{"formula": "Bi3SbO2S4", "case": "2D sheet", "xc": "r2SCAN meta-GGA", "mixing energy relative to isostructural Sb2OS2 and Bi2OS2 sheets [meV/atom]": -23.09}